crystal	space group	system	method	result
AgF3 (silver trifluoride)	C2221	spin-paired calculation	r2SCAN	computed minimum direct band gap 0.20 eV
GdTaRu4Si3	P4/nmm	-	r2SCAN	magnetization M 0.0 Bohr magnetons per atom
TaV4N5	C2	-	r2SCAN	volume per atom 9 Å³/atom
MoRe4Al5	P4/n	-	PBE	computed energy band gap 0.0 eV